{"formula": "tetragonal ZnGeP2 (100)/orthorhombic NaMgF3 (010) heterojunction", "xc": "r2SCAN+rVV10 with HSE06 band edges", "E_v(ZnGeP2) - E_v(NaMgF3) [eV]": 5.17, "E_c(ZnGeP2) - E_c(NaMgF3) [eV]": -2.57}
{"formula": "cubic CeO2 (110)/orthorhombic CaTiO3 (100) heterojunction, fit 2", "xc": "r2SCAN+rVV10 with HSE06 band edges", "E_v(CeO2) - E_v(CaTiO3) [eV]": 0.130, "E_c(CeO2) - E_c(CaTiO3) [eV]": -0.319}
{"formula": "monoclinic Ba2TiO4 (10-1)/cubic Na2O (110) heterojunction", "xc": "r2SCAN+rVV10 with HSE06 band edges", "E_v(Ba2TiO4) - E_v(Na2O) [eV]": -0.670, "E_c(Ba2TiO4) - E_c(Na2O) [eV]": 1.50}
{"formula": "orthorhombic BaGeO3 (001)/cubic Si (110) heterojunction", "xc": "r2SCAN+rVV10 with HSE06 band edges", "E_v(BaGeO3) - E_v(Si) [eV]": -4.31, "E_c(BaGeO3) - E_c(Si) [eV]": 0.0836}
{"formula": "monoclinic ScAl3N4 (010) [wurtzite (11-20)]/orthorhombic InVO4 (010) heterojunction", "xc": "r2SCAN+rVV10 with HSE06 band edges", "E_v(ScAl3N4) - E_v(InVO4) [eV]": 1.69, "E_c(ScAl3N4) - E_c(InVO4) [eV]": 2.08}
{"formula": "cubic K2Te (110)/tetragonal Sr3Ti2O7 (001) heterojunction", "xc": "r2SCAN+rVV10 with HSE06 band edges", "E_v(K2Te) - E_v(Sr3Ti2O7) [eV]": 0.877, "E_c(K2Te) - E_c(Sr3Ti2O7) [eV]": 0.206}
{"formula": "cubic CaO (100)/orthorhombic NaMgF3 (010) heterojunction, fit 2", "xc": "r2SCAN+rVV10 with HSE06 band edges", "E_v(CaO) - E_v(NaMgF3) [eV]": 3.27, "E_c(CaO) - E_c(NaMgF3) [eV]": -1.03}
{"formula": "tetragonal SrS2 (112)/tetragonal Cu2HgSiTe4 (110) heterojunction, fit 3", "xc": "r2SCAN+rVV10 with HSE06 band edges", "E_v(SrS2) - E_v(Cu2HgSiTe4) [eV]": -0.192, "E_c(SrS2) - E_c(Cu2HgSiTe4) [eV]": 1.49}
{"formula": "rhombohedral CaSnF6 (11-20)/orthorhombic ScAlN2 (100) [wurtzite (11-20)] heterojunction, fit 2", "xc": "r2SCAN+rVV10 with HSE06 band edges", "E_v(CaSnF6) - E_v(ScAlN2) [eV]": -4.28, "E_c(CaSnF6) - E_c(ScAlN2) [eV]": -0.516}
{"formula": "monoclinic Ba3P14 (010)/cubic CaO (100) heterojunction", "xc": "r2SCAN+rVV10 with HSE06 band edges", "E_v(Ba3P14) - E_v(CaO) [eV]": -0.479, "E_c(Ba3P14) - E_c(CaO) [eV]": -3.36}
{"formula": "P-3m1 BaMg2Sb2(0001) on F-43m GaAs(111)A, fit 2", "xc": "r2SCAN+rVV10 with HSE06 band edges", "E_v(BaMg2Sb2) - E_v(GaAs) [eV]": -0.0570, "E_c(BaMg2Sb2) - E_c(GaAs) [eV]": -0.197}
{"formula": "rhombohedral Bi2Se3 (0001)/cubic SrCl2 (111) heterojunction", "xc": "r2SCAN+rVV10 with HSE06 band edges", "E_v(Bi2Se3) - E_v(SrCl2) [eV]": 2.16, "E_c(Bi2Se3) - E_c(SrCl2) [eV]": -4.26}
{"formula": "orthorhombic Si2N2O (110)/TiO2 (110) [P4_2/mnm] heterojunction", "xc": "r2SCAN+rVV10 with HSE06 band edges", "E_v(Si2N2O) - E_v(TiO2) [eV]": 1.27, "E_c(Si2N2O) - E_c(TiO2) [eV]": 4.54}
{"formula": "monoclinic HfSe3 (001)/monoclinic HfZrO4 (001) [ferroelectric hafnia (100)] heterojunction", "xc": "r2SCAN+rVV10 with HSE06 band edges", "E_v(HfSe3) - E_v(HfZrO4) [eV]": 2.72, "E_c(HfSe3) - E_c(HfZrO4) [eV]": -2.18}
{"formula": "tetragonal PbTiO3 (100)/tetragonal AlInAs2 (100) [zincblende (110)] heterojunction", "xc": "r2SCAN+rVV10 with HSE06 band edges", "E_v(PbTiO3) - E_v(AlInAs2) [eV]": -2.11, "E_c(PbTiO3) - E_c(AlInAs2) [eV]": -0.652}
{"formula": "trigonal Te (10-10)/tetragonal Dy2O2Te (103) heterojunction", "xc": "r2SCAN+rVV10 with HSE06 band edges", "remark": "4f levels left out", "E_v(Te) - E_v(Dy2O2Te) [eV]": 0.302, "E_c(Te) - E_c(Dy2O2Te) [eV]": -0.954}